First-principles data

1. TiZnSb (P4/nmm): PBEsol min. optical phonon freq. at Γ (imag. as negative) 67.47 1/cm
2. intermetallic Cu2Al3 (P-3m1), constrained to the Ru2Al3 lattice: PBEsol min. optical phonon freq. at Γ (imag. as negative) 106.8 1/cm
3. niobium chromium carbide NbCr2C2 (R-3m), +1.5% strain along the [1-100] axis, no transverse cell relaxation: r²SCAN min. optical phonon freq. at Γ (imag. as negative) 130.1 1/cm
4. intermetallic Ti3Ni2Ga (P4/mmm): HSE06 min. optical phonon freq. at Γ (imag. as negative) 74.77 1/cm